Simulation summary

[DFT (r2SCAN)] α-aluminum oxide, Cl_O-H_i associate, charge state 0 (remark: such values missed their lab check, which had only other elements): initial-state Al 2p core-level binding energy shift relative to the pristine crystal for an atom 0.8 Å from the defect center = -0.02 eV, initial-state Al 2p core-level binding energy shift relative to the pristine crystal for an atom 2.5 Å from the defect center = 0.17 eV, initial-state Al 2p core-level binding energy shift relative to the pristine crystal for an atom 3.2 Å from the defect center = 0.17 eV, initial-state Al 2p core-level binding energy shift relative to the pristine crystal for an atom 3.4 Å from the defect center = 0.04 eV, initial-state Al 2p core-level binding energy shift relative to the pristine crystal for an atom 3.6 Å from the defect center = 0.22 eV
[PBE0-D3(BJ) on r2SCAN+rVV10 geometries] a-SiOₓ (x = 1.75, Si40O70 model), reaction Si-O + HF → Si-F + H-O of one molecule with one Si-O bond, for one 1.65 Å bond between the attacked Si (bound to 3 O, 1 Si) and the leaving O (bound to 2 Si, bond angle 135°), selected for a low-energy transition state (remark: the same calculation in r2SCAN+rVV10 missed its lab check on reaction energies; the glass is a bond-switching model): energy of reaction from the separated gas molecule and glass, negative when energetically favored = -0.74 eV